Calculated properties

| Formula | System | Functional | Remark | O 1s binding energy (referenced to the vacuum level of the adsorbate-free surface, calibrated to one measured line) [eV] | ΔBE(O 1s) vs. the substrate peak [eV] |
|---|---|---|---|---|---|
| bare (001) surface of monoclinic HfO2 | surface O atom (bonded to 2 Hf, and to Al of the adsorbate; 0.1 Å above the adsorbate-free surface's top heavy atom; O-Hf 1.98 to 2.39 Å, O-adsorbate Al 1.79 Å) beside reacted AlEt3 (split into C4H10Al (on Hf and O) and C2H5 (on Hf)), adsorbate coverage of 0.95 per nm² | PBEsol ΔSCF on r²SCAN+rVV10 geometries | its lab check passed, but had no case like this; the surface is metastable, as it has a lower form; other products may be lower | 535.68 | -0.50 |
| SiO2(101) (α-cristobalite, single SiOH: 4.9 nm⁻²) | surface O atom (bonded to Si, and to Ga of the adsorbate; 0.4 Å below the adsorbate-free surface's top heavy atom) beside the adsorbed product of the step O-GaEt2* + NH3 → O-GaEt(NH2)* + C2H6 (earlier: GaEt3 binds at O-H and loses Et as C2H6), adsorbate coverage of 0.61 per nm² | HSE06 ΔSCF on r²SCAN+rVV10 geometries | its lab check passed, but had no case like this; the product may have lower forms | 536.82 | -1.13 |